Computed values

eta-AuSn4 in Ccce, orthorhombic, (0 1 0)-oriented surface, 17.6 Å film by DFT (PBEsol) → computed band gap 0.00 eV
InAlAsSb in Pmn21, orthorhombic, (1 0 0)-oriented surface, 10.8 Å film by HSE06 hybrid DFT → computed band gap 1.70 eV
Ti2Cr2C3 in C2/m, monoclinic, (0 0 1)-oriented surface, 14.4 Å film by PBEsol+DMFT → computed band gap 0.00 eV
LaHS2 in P21/m, monoclinic, (1 0 0)-oriented surface, 15.6 Å film by BLYP → computed band gap 2.65 eV
Ga4SeS3Te2 in Cm, monoclinic by HSE06 hybrid DFT → computed band gap 2.93 eV
In2Al2AsSb3 in P3m1 by EV93 → computed band gap 0.16 eV
Sr2Sc2O5 in C2/m, monoclinic by HSE06 hybrid DFT → computed band gap 5.23 eV
Zr3Co4Ge4 in Immm, orthorhombic by HSE06 hybrid DFT → computed band gap 0.00 eV
BiAlO3, (001)-oriented film, about 10 Å thick (on the ordered crystal's own axes), with La for the outermost Bi by r2SCAN meta-GGA → computed band gap 3.46 eV
In3GaTe2Se2 in Pm, sheet, 1 layer by HSE12 → computed band gap 2.14 eV
TaWReS6 in Cm, monoclinic, nanosheet, 3 layers by vdW-DF2 → computed band gap 0.53 eV
CaZnPH in R-3m, rhombohedral, (11-20)-oriented surface, 9.9 Å film by DFT-LDA → computed band gap 0.95 eV
Y2CuAs2 in P63/mmc, hexagonal by SOGGA → computed band gap 0.00 eV
In2Ga2P3As, (11-20) film, about 10 Å thick (on the ordered crystal's own axes) by HSE06 hybrid DFT → computed band gap 2.01 eV
Ag2HgSiSTe3 in Cm, monoclinic by HSE06 hybrid DFT → computed band gap 1.14 eV
RuCu8 in I4/mmm by HSE06 hybrid DFT → computed band gap 0.00 eV
TiRh2 in Pnma, orthorhombic, (1 0 0)-oriented surface, 10.5 Å film by HSE12s → computed band gap 0.00 eV
Co2In2SnSb in Cm, monoclinic by DFT (PBEsol) → computed band gap 0.00 eV
Ca2WO3F4 in Cc, monoclinic by HSE06 hybrid DFT → computed band gap 4.90 eV
Ta2NbIn2Se6 in R32, rhombohedral by HSE06 hybrid DFT → computed band gap 0.00 eV
ZrMo2SiC4 in P3m1, trigonal, (11-20)-oriented surface, 5.1 Å film by DFT (PBEsol) → computed band gap 0.00 eV
Y2PTe in P63/mmc, (11-20) surface, 8.1 Å film by r2SCAN+SOC → computed band gap 0.00 eV
AuAl in Pnma, orthorhombic, (0 1 0)-oriented surface, 5.3 Å film by r2SCAN+SOC → computed band gap 0.00 eV [lab value: bulk AuAl (monoclinic B31, P21/m): band gap 0 eV (metallic, no gap)]
YCuPb in P63mc, hexagonal, (10-10)-oriented surface, 11.8 Å film by HSE06 hybrid DFT → computed band gap 0.00 eV